First-principles data

1. Cs$_{2}$CuInBr$_{6}$ [Fm$\bar{3}$m], at 1.5 gigapascals: PBEsol volume 29.1 Å³ per atom
2. SiO$_{2}$ [P6$_{2}$22]: PBE+D3 (remark: doubtful) hole mass (harmonic mean over directions) 3.010 m_e